First-principles data

crystal; symmetry; functional; remark; E_mix (ref. ScS and ScSe, both Fm-3m) [meV/atom]
ordered ScSe0.5S0.5; P4/mmm; SCAN; doubtful: it includes the strain energy of another functional's geometry; 26.74